Calculated properties

At the DFT-HSE06 level, the (010) surface of CdZn4Se4Te in Imm2 (8.2 Å film) shows an E$_{vac}$ − E$_{CBM}$ of 3.59 eV. According to MACE-MPA-0 (machine-learned potential), orthorhombic Co1 Ge1 W1 in Pnma, #62 has an E$_f$ of -0.05 eV atom⁻¹. At the HSEsol level, a (10-11) slab of rhombohedral Cr1 V4 in R-3m, #166 (10.3-Å-thick slab) shows a density of electronic states g(E) within roughly 0.2 eV on either side of the Fermi level of 0.752 states/eV per atom. According to DFT-PBEsol, a (11-20) slab of trigonal Cl6 In1 Rb1 Sn1 in P312, #149 (14.1-Å-thick slab) has an ionisation energy of 6.58 eV.